Q: What does r2SCAN+rVV10//rev-vdW-DF2 give for the reaction CH2OH* → HCHO* + H* on Ru(0001) (remark: the same calculation in rev-vdW-DF2 missed its lab check)?
A: The activation barrier from the adsorbed reactant is 0.79 eV.

Q: What does RPBE//rev-vdW-DF2 give for the dissociation of adsorbed CH2NC(CH3)NC into adsorbed CHNC(CH3)NC and H on Rh(111)?
A: The activation barrier from the adsorbed reactant is 0.47 eV.